Calculated properties

## amorphous Ga-Zn oxide (Ga:Zn = 5:1), Ga atom (bonded to 5 O; 3.72 Å from the defect) at an O vacancy holding two H (charge 0; as two H on metals; the missing O was bonded to 3 Ga; nearest metals Ga at 1.6 Å, Ga at 2.0 Å, Ga at 2.1 Å, Ga at 3.5 Å and Ga at 3.5 Å)
LAK on r2SCAN geometries results
remark: such values missed their lab check; a learned potential made the glass
quadrupole coupling C_Q of ⁷¹Ga: 11.8 MHz